Calculations on Sr$_{2}$Ca$_{2}$Sn$_{3}$PbTe$_{8}$ (space group C2/m) with PBEsol yield an energy of mixing from SrCaSn2Te4 and SrCaPb2Te4 in the P2/m structure of -1.152 meV/atom.